Q: What does r²SCAN give for GaAl3N3As [Cm, No. 8] (at 6 GPa)?
A: The lattice parameter along the a axis is 12.14 Å, the b-axis length is 3.294 Å, the lattice parameter c is 5.721 Å, the density is 4.344 g cm⁻³, the mean nearest-neighbour distance is 1.953 Å and the minimum first-shell distance around N is 1.877 Å.

Task: estimate the r²SCAN result for PdNi5 [Cmmm, No. 65].
Answer: lowest zone-center optical phonon frequency (negative if imaginary) 151.5 cm^-1

Q: What does GGA-PBEsol give for Sc3AlB8 [P6/mmm, No. 191]?
A: The volume is 9.4 Å³ per atom.

Q: What does SOGGA give for ZnHg2Te3 [I-4m2, No. 119]?
A: The c44 is 23.64 GPa, the isotropic Poisson ratio (VRH) is 0.340, the longitudinal wave velocity of the polycrystalline aggregate is 3.036 km/s, the aggregate shear-wave velocity V_S is 1.495 km/s and the Debye temperature (elastic) is 157.7 K.

Q: What does HSE12 give for Co3GeAl2 [P4/mmm]?
A: The electronic DOS in a window of about ±0.2 eV centered on the Fermi energy is 0.262 states/eV per atom, the electron spin polarization in an energy window around E_F is -18.20 % and the largest atomic spin magnetic moment is 1.132 μ_B.

Q: What does rVV10 give for W2VSe4Te2 [P3m1]?
A: The magnetic moment is 0.11 Bohr magnetons per atom.

Q: What does MACE-MPA-0 (machine-learned potential) give for PbSn4S5 [R-3m, No. 166]?
A: The G_H is 21.68 GPa, the Young's modulus E in the Hill approximation is 57.50 GPa, the c11 is 83.46 GPa, the c12 is 36.20 GPa, the c13 is 46.84 GPa and the c33 is 70.50 GPa.

Task: estimate the GGA-PBEsol result for Y6InSnC2 [Fm-3m, No. 225] (on the lattice of Y6SnGeC2) (remark: without LO-TO splitting).
Answer: ω_max(Γ) 508 cm^-1

Task: estimate the GGA-PBEsol result for GdScCu2O2Te2 [P4mm, No. 99] (remark: doubtful).
Answer: hole conductivity effective mass (directional harmonic mean) 0.437 m₀

Q: What does vdW-DF-cx give for PtSSe [C2/m, No. 12] (+1.2% biaxial strain in the (100) plane)?
A: The strain energy is 3.331 meV atom⁻¹ and the mean in-plane stress σ_∥ (positive = tensile) is 2.140 GPa.

Q: What does PET-OMAD-S+D3(BJ) (machine-learned potential) give for LiHfRhPb [F-43m]?
A: The lowest zone-center optical phonon frequency (negative if imaginary) is 135.3 cm^-1.

Q: What does PET-OMat-S (machine-learned potential) give for HfIrSi2 [Pmn21, No. 31]?
A: The G_H is 53.51 GPa, the Young's modulus E in the Hill approximation is 145.7 GPa, the isotropic Poisson ratio (VRH) is 0.362, the longitudinal wave velocity of the polycrystalline aggregate is 4.617 km/s, the aggregate shear-wave velocity V_S is 2.149 km/s and the Debye temperature (elastic) is 290.2 K.

Q: What does GGA-PBEsol give for thorium nitride chloride (ThNCl) [P4/nmm, No. 129]?
A: The mean high-frequency relative permittivity is 6.146, the mean long-wavelength refractive index is 2.479 and the optical birefringence (extraordinary minus ordinary) is -0.181.

Task: estimate the GGA-PBEsol result for Ba3SrAg4Se6 [Cm] (-1.5% biaxial strain in the (100) plane, other dimensions held) (remark: doubtful: two programs disagree under PBEsol).
Answer: strain energy 4.470 meV atom⁻¹

Q: What does r²SCAN give for Cd4BeS5 [I-4m2]?
A: The ΔH_f is -0.84 eV per atom.

Q: What does HSE give for GaAlPBi [Pmm2, No. 25] (remark: doubtful: it includes the strain energy of another functional's geometry)?
A: The ΔH_f is -0.21 eV per atom.